Computed values

1. InGaZnO4 (amorphous, low density, 5.24 g/cm³), O atom (bonded to 3 Ga at 1.85 to 1.91 Å), defect-free quenched configuration #1: HSE06 on r²SCAN geometries (remark: such values missed their lab check; a learned potential made the glass) quadrupole coupling C_Q of ¹⁷O 5.24 MHz